ωB97M-V/C-PCM//B3LYP-D4 predicts that the aqueous cleavage of the Si-Si bond of Si(SiH3)(OH)2-SiH3 (a cluster model of silicon) by two HF (3 further explicit waters, etchant at 1 mol/L, its parts already together, associative path) (remark: this method missed its lab check) has a Gibbs energy change ΔG for forming the prereaction complex from the separated reactants at 25 °C of 33.6 kJ mol⁻¹, a ΔG‡(TS1) relative to separated reactants (Si–F formation + 3 H transfers, 25 °C) of 72.2 kJ mol⁻¹, a relative Gibbs energy of the intermediate adduct (25 °C, separated reactants taken as zero) of 51.7 kJ mol⁻¹, a Gibbs free energy of TS2 (Si–Si cleavage with 3 H transfers) relative to the separated reactants at 25 °C of 85.1 kJ mol⁻¹ and a ΔG of the product complex vs. separated reactants (25 °C) of -111.1 kJ mol⁻¹.